Simulation summary

Q: What does r2SCAN give for Al2GaP3 in R3?
A: The formation energy is -0.7 eV per atom.

Task: estimate the AM05 result for Ba₃MgAg₂ in P4/mmm.
Answer: formation energy -0.1 eV per atom

Q: What does revTPSS give for GaSeS in Pmna (remark: doubtful: it includes the strain energy of another functional's geometry)?
A: The formation energy is -0.5 eV per atom.

Task: estimate the BEEF-vdW result for CaRu₂P₂ in I4/mmm.
Answer: formation energy -0.9 eV per atom

Q: What does r2SCAN give for Ra₂AsI in R-3m?
A: The formation energy is -1.7 eV per atom.

Q: What does LDA give for Cd₄Hg₂S₃Se₃ in Cm (remark: doubtful: it includes the strain energy of another functional's geometry)?
A: The formation energy is -0.4 eV per atom.

Q: What does LDA give for Os₄Al₃Si in P4/mmm (remark: doubtful: it includes the strain energy of another functional's geometry)?
A: The formation energy is -0.4 eV per atom.

Q: What does SCAN give for HfRuIr₆ in P4/mmm?
A: The formation energy is -0.4 eV per atom.

Q: What does HSE06 give for Ag₂Hg₄B₂Se₃S₅ in P1?
A: The formation energy is -0.3 eV per atom.

Task: estimate the LDA result for BaAlAu₂Ga in I-4m2.
Answer: formation energy -0.6 eV per atom

Q: What does MS0 give for Pd₃AuSn₂ in P-3m1?
A: The formation energy is -0.5 eV per atom.

Q: What does PBEsol give for Zr₃MoRu₂ in P4/mmm?
A: The formation energy is -0.4 eV per atom.

Q: What does SCAN give for NaSrScF₆ in P312 (remark: doubtful: it includes the strain energy of another functional's geometry)?
A: The formation energy is -4.0 eV per atom.

Q: What does LDA give for MgCdZnS3 in R3m (remark: doubtful: it includes the strain energy of another functional's geometry)?
A: The formation energy is -1.0 eV per atom.

Q: What does PBEsol give for CeSH in P6₃/mmc?
A: The formation energy is -1.5 eV per atom.

Q: What does LDA give for CsRbHfCl₂I₄ in Cm (remark: doubtful: it includes the strain energy of another functional's geometry)?
A: The formation energy is -1.7 eV per atom.

Task: estimate the HSE06 result for ordered In₀.₇₅Ga₀.₂₅N in P-43m.
Answer: formation energy 0.0 eV per atom

Q: What does LDA give for YAgSe₂ in P2₁2₁2₁ (remark: doubtful: it includes the strain energy of another functional's geometry)?
A: The formation energy is -1.2 eV per atom.

Q: What does rMS-RPBEl give for TiNi₂B₂ in I4/mmm?
A: The formation energy is -0.6 eV per atom.

Q: What does r2SCAN give for Sc₂InAlN₄ in P3m1?
A: The formation energy is -1.3 eV per atom.

Task: estimate the LDA result for KAgNaIrH6 in F-43m.
Answer: formation energy -0.3 eV per atom

Task: estimate the PET-OMat-S (machine-learned potential) result for SrCdCu2As2 in P-3m1.
Answer: formation energy -0.4 eV per atom

Task: estimate the HSE06 result for BaCa₂As₂ in P-3m1.
Answer: formation energy -1.3 eV per atom

Q: What does BEEF-vdW give for TiTaAlC in P6₃mc?
A: The formation energy is -0.7 eV per atom.